| Crystal | System | Method | Remark | log10 uptake-rate ratio, Mo(110) over SiO2, at 150 °C (lower bound) | log10 uptake-rate ratio, Mo(110) over SiO2, at 250 °C (lower bound) | Orders of magnitude by which uptake on Mo(110) is faster than on SiO2 at 150 °C, upper limit | Orders of magnitude by which uptake on Mo(110) is faster than on SiO2 at 250 °C, upper limit |
|---|---|---|---|---|---|---|---|
| clean molybdenum (110) versus OH-terminated amorphous SiO2 (4.1 OH/nm²) | initial uptake of tricarbonyl(cycloheptatriene)molybdenum after the inhibitor (dimethylamino)trimethylsilane (100 Pa; a layer with a one-molecule gap in each cell wherever it stays), precursor pressure at the surface 10 Pa | transition-state theory on rev-vdW-DF2//r²SCAN+rVV10 (no better than guessing on published processes) | this method missed its lab check on sticking probabilities; first steps on ideal surfaces, not a film's selectivity; one patch of a glass that a learned potential made; the limits are for a further step that takes 1 s or no time; the slab has a lower form; this approach missed its lab check on selectivity; uptake on Mo(110) may be too high; uptake on SiO2 is rough | 14.4 | 12.7 | 19.9 | 19.5 |